Calculated properties

- cubic holmium dodecaboride in Fm3̄m: r2SCAN volume 8.0 Å^3/atom
- triclinic B₇F₂N₇NaO₂P in P1̄: r2SCAN+rVV10 ΔEf -1.76 eV/atom
- GeAsH in P3m1: r2SCAN+rVV10 G-modulus 19 GPa, E 45 GPa
- cubic ordered Sr₀.₅Ca₀.₅NiH₃ in Fm3̄m: PBEsol volume 9.0 Å^3/atom